GeNiRh4Zn2 (space group P4/mmm, No. 123); DFT (r2SCAN); volume dependence of the magnetic moment, ∂ln m/∂ln V 0.76; B 212 GPa
CrIrTe (space group Cmcm); r²SCAN+rVV10; volume dependence of the magnetic moment, ∂ln m/∂ln V 0.39; B 38.6 GPa
Co3Ti2Y (space group P4/mmm, No. 123); DFT (r2SCAN); volume dependence of the magnetic moment, ∂ln m/∂ln V 1.87; B 125 GPa
CuMn2O4 (space group Imma, No. 74); r²SCAN+U; volume dependence of the magnetic moment, ∂ln m/∂ln V 0.62; B 164 GPa; vs expt.: CuMn2O4 (Fd-3m): bulk modulus 198 GPa
CaLaCo (space group P-3m1); DFT (r2SCAN); volume dependence of the magnetic moment, ∂ln m/∂ln V 0.54; B 27.3 GPa
Cr5Ge3 (space group I4/mcm, No. 140); DFT (r2SCAN); volume dependence of the magnetic moment, ∂ln m/∂ln V 1.13; B 80.8 GPa
Fe5Ge (space group P-3m1, No. 164); DFT (r2SCAN); volume dependence of the magnetic moment, ∂ln m/∂ln V 0.57; B 173 GPa
HfTaMn (space group Imma); DFT (r2SCAN); volume dependence of the magnetic moment, ∂ln m/∂ln V 4.22; B 127 GPa
Ce3NaRb4Te8 (space group R-3m, No. 166); r²SCAN+rVV10; volume dependence of the magnetic moment, ∂ln m/∂ln V 0.57; B 26.4 GPa
CCoGaSc2 (space group P4/mmm, No. 123); DFT (r2SCAN); volume dependence of the magnetic moment, ∂ln m/∂ln V 1.27; B 119 GPa
In3Pd2ScTi2 (space group Amm2, No. 38); DFT (r2SCAN); volume dependence of the magnetic moment, ∂ln m/∂ln V 2.26; B 107 GPa
EuMn2Sb2 (space group P-3m1, No. 164); r²SCAN+rVV10; volume dependence of the magnetic moment, ∂ln m/∂ln V 0.17; B 47.2 GPa